Simulation summary

1. bismuth scandate (BiScO3) (R-3): r²SCAN G 47.6 GPa, elastic modulus 126 GPa, negative ratio of transverse to axial strain 0.32, mass per unit volume 7.28 g/cm³, bulk modulus (K) 110 GPa, elastic anisotropy (universal index) 0.62
2. CoNiY2Zn (Imm2): r²SCAN modulus of the zinc nuclear quadrupole coupling e²Qq/h 20.9 MHz, highest Zn NQR frequency 5.78 MHz